Calculated properties

At the r2SCAN level, IrGa3 (space group Cmcm) shows an Ir 5d projected DOS at the Fermi level (states/eV per Ir atom) of 0.32, a Ga 4s projected DOS at the Fermi level (states/eV per Ga atom) of 0.053 and a Ga 4p projected DOS at the Fermi level (states/eV per Ga atom) of 0.22. At the r2SCAN level, Lu3Pd5 (space group Cmcm) shows a Lu 5d projected DOS at the Fermi level (states/eV per Lu atom) of 0.39, a Lu 4f projected DOS at the Fermi level (states/eV per Lu atom) of 0.001 and a Pd 4d projected DOS at the Fermi level (states/eV per Pd atom) of 0.099. At the r2SCAN level, Y4ScSe4 (space group I4/m) shows an Y 4d projected DOS at the Fermi level (states/eV per Y atom) of 0.79, a Sc 3d projected DOS at the Fermi level (states/eV per Sc atom) of 1.24 and a Se 4p projected DOS at the Fermi level (states/eV per Se atom) of 0.071. At the r2SCAN level, La3Rh2Ga4 (space group C2/m) shows a La 5d projected DOS at the Fermi level (states/eV per La atom) of 0.93, a La 4f projected DOS at the Fermi level (states/eV per La atom) of 0.094, a Rh 4d projected DOS at the Fermi level (states/eV per Rh atom) of 0.48, a Ga 4s projected DOS at the Fermi level (states/eV per Ga atom) of 0.056 and a Ga 4p projected DOS at the Fermi level (states/eV per Ga atom) of 0.44. At the r2SCAN level, HfCrRh14 (space group P4/mmm) shows a Hf 5d projected DOS at the Fermi level (states/eV per Hf atom) of 0.29, a Cr 3d projected DOS at the Fermi level (states/eV per Cr atom) of 0.78 and a Rh 4d projected DOS at the Fermi level (states/eV per Rh atom) of 1.07. At the r2SCAN level, Ca2CoAgN (space group P4/mmm) shows a Ca 3d projected DOS at the Fermi level (states/eV per Ca atom) of 0.42, a Co 3d projected DOS at the Fermi level (states/eV per Co atom) of 0.52, an Ag 4d projected DOS at the Fermi level (states/eV per Ag atom) of 0.021 and a N 2p projected DOS at the Fermi level (states/eV per N atom) of 0.094. According to r2SCAN, SmGa2 (space group P6/mmm) has a Sm 5d projected DOS at the Fermi level (states/eV per Sm atom) of 0.75, a Ga 4s projected DOS at the Fermi level (states/eV per Ga atom) of 0.009 and a Ga 4p projected DOS at the Fermi level (states/eV per Ga atom) of 0.17. At the r2SCAN level, Ag3ZnGa6 (space group P-3m1) shows an Ag 4d projected DOS at the Fermi level (states/eV per Ag atom) of 0.052, a Zn 3d projected DOS at the Fermi level (states/eV per Zn atom) of 0.016, a Ga 4s projected DOS at the Fermi level (states/eV per Ga atom) of 0.095 and a Ga 4p projected DOS at the Fermi level (states/eV per Ga atom) of 0.29.